DFT results

Task: estimate the PBE0-D3(BJ)//ωB97X-D3(BJ) result for the gas-phase dissociative ionization e⁻ + YF2 → YF + F⁺ + 2 e⁻ (remark: not checked against measurements).
Answer: thermodynamic threshold energy at 0 K 23.80 eV

Q: What does B2GP-PLYP-D3(BJ)//ωB97X-D3(BJ) give for the polar dissociation of an isolated OsO3F molecule to OsO3⁺ and F⁻ by electron impact (remark: not checked against measurements; spin-contaminated)?
A: The thermodynamic threshold energy at 0 K is 10.49 eV.

Q: What does PBE0-D3(BJ)//ωB97X-D3(BJ) give for the gas-phase dissociative ionization e⁻ + Si(nPr)(OMe)2 → Si(nPr)(OMe) + OCH3⁺ (rearranged) + 2 e⁻ (remark: not checked against measurements)?
A: The thermodynamic threshold energy at 0 K is 10.69 eV.

Q: What does B2GP-PLYP-D3(BJ)//ωB97X-D3(BJ) give for the gas-phase dissociative ionization e⁻ + BH2(vinyl) → BH2⁺ + C2H3 + 2 e⁻ (remark: not checked against measurements)?
A: The thermodynamic threshold energy at 0 K is 13.17 eV.

Task: estimate the B2GP-PLYP-D3(BJ)//ωB97X-D3(BJ) result for the loss of Cl⁻ from CrOCl3 on gas-phase electron attachment to leave neutral CrOCl2 (remark: not checked against measurements; spin-contaminated).
Answer: thermodynamic threshold energy at 0 K -1.63 eV

Task: estimate the PBE0-D3(BJ)//ωB97X-D3(BJ) result for the ZrO⁺ + O + 2e⁻ channel in electron ionization of gaseous ZrO2 (remark: not checked against measurements).
Answer: thermodynamic threshold energy at 0 K 13.09 eV

Task: estimate the PBE0-D3(BJ)//ωB97X-D3(BJ) result for the gas-phase ion-pair formation e⁻ + [AlF3]2 → AlF3⁺ + AlF3⁻ + e⁻ (remark: not checked against measurements).
Answer: thermodynamic threshold energy at 0 K 14.97 eV

Task: estimate the r2SCAN-D4//ωB97X-D3(BJ) result for the gas-phase dissociative ionization e⁻ + GeMe2(tBu) → GeMe2⁺ + tBu + 2 e⁻ (remark: not checked against measurements).
Answer: thermodynamic threshold energy at 0 K 9.36 eV

Q: What does PBE0-D3(BJ)//ωB97X-D3(BJ) give for the gas-phase dissociative ionization e⁻ + BFI → BI⁺ + F + 2 e⁻ (remark: not checked against measurements)?
A: The thermodynamic threshold energy at 0 K is 14.86 eV.

Q: What does PBE0-D3(BJ)//ωB97X-D3(BJ) give for the gas-phase dissociative electron attachment e⁻ + MgH(NEtMe) → MgH⁻ + NEtMe (remark: not checked against measurements)?
A: The thermodynamic threshold energy at 0 K is 1.98 eV.

Task: estimate the PBE0-D3(BJ)//ωB97X-D3(BJ) result for the electron-impact fragmentation of SiF(OH)3 gas into the positive ion SiF(OH)2⁺ and the negative ion OH⁻ (remark: not checked against measurements).
Answer: thermodynamic threshold energy at 0 K 11.60 eV

Q: What does r2SCAN-D4//ωB97X-D3(BJ) give for the gas-phase ion-pair formation e⁻ + ZnMe(tBu) → Zn(tBu)⁺ + CH3⁻ + e⁻ (remark: not checked against measurements)?
A: The thermodynamic threshold energy at 0 K is 9.48 eV.

Q: What does B2GP-PLYP-D3(BJ)//ωB97X-D3(BJ) give for the gas-phase DEA process e⁻ + Ta(SH) → Ta + SH⁻ (remark: not checked against measurements; a ground state's spin is unsure; spin-contaminated; an atom's spin-orbit lowering may be too small)?
A: The thermodynamic threshold energy at 0 K is 1.10 eV.

Task: estimate the r2SCAN-D4//ωB97X-D3(BJ) result for neutral loss of NCO on electron ionization of gaseous In(NCO)3 (products: In(NCO)2⁺ + NCO + 2 e⁻) (remark: not checked against measurements).
Answer: thermodynamic threshold energy at 0 K 11.53 eV

Q: What does B2GP-PLYP-D3(BJ)//ωB97X-D3(BJ) give for neutral loss of OH on electron ionization of gaseous TiCl2(OH)2 (products: TiCl2(OH)⁺ + OH + 2 e⁻) (remark: not checked against measurements)?
A: The thermodynamic threshold energy at 0 K is 12.83 eV.

Task: estimate the B2GP-PLYP-D3(BJ)//ωB97X-D3(BJ) result for the gas-phase ion-pair formation e⁻ + Sc(SiMe3)Cl2 → Sc(SiMe3)Cl⁺ (rearranged) + Cl⁻ + e⁻ (remark: not checked against measurements).
Answer: thermodynamic threshold energy at 0 K 7.61 eV

Task: estimate the PBE0-D3(BJ)//ωB97X-D3(BJ) result for the gas-phase dissociative electron attachment e⁻ + ScCl3(NH3) → ScCl3⁻ + NH3 (remark: not checked against measurements).
Answer: thermodynamic threshold energy at 0 K -0.30 eV

Q: What does ωB97M-V//ωB97X-D3(BJ) give for the loss of F⁻ from WF5 on gas-phase electron attachment to leave neutral WF4 (remark: not checked against measurements)?
A: The thermodynamic threshold energy at 0 K is 1.25 eV.

Task: estimate the B2GP-PLYP-D3(BJ)//ωB97X-D3(BJ) result for the gas-phase ion-pair formation e⁻ + SiHEt3 → SiEt3⁺ + H⁻ + e⁻ (remark: not checked against measurements).
Answer: thermodynamic threshold energy at 0 K 9.35 eV

Q: What does r2SCAN-D4//ωB97X-D3(BJ) give for the gas-phase DI process e⁻ + InOBr → InO⁺ (weakly associated fragments) + Br + 2e⁻ (remark: not checked against measurements)?
A: The thermodynamic threshold energy at 0 K is 12.01 eV.

Q: What does CCSD(T)//ωB97X-D3(BJ) give for the process e⁻ + Y(NH2)3 → Y(NH2)2⁻ + NH2 (DEA, gas phase) (remark: not checked against measurements)?
A: The thermodynamic threshold energy at 0 K is 3.25 eV.

Task: estimate the PBE0-D3(BJ)//ωB97X-D3(BJ) result for the loss of I⁻ from AlBr2I on gas-phase electron attachment to leave neutral AlBr2 (remark: not checked against measurements).
Answer: thermodynamic threshold energy at 0 K 0.37 eV

Q: What does r2SCAN-D4//ωB97X-D3(BJ) give for the gas-phase dissociative electron attachment e⁻ + AsHMe2 → AsMe2⁻ + H (remark: not checked against measurements)?
A: The thermodynamic threshold energy at 0 K is 2.40 eV.

Q: What does ωB97M-V//ωB97X-D3(BJ) give for dissociative electron ionisation of an isolated TiF4(OH2) molecule giving neutral TiF3(OH2), F⁺ and 2 outgoing electrons (remark: not checked against measurements)?
A: The thermodynamic threshold energy at 0 K is 22.74 eV.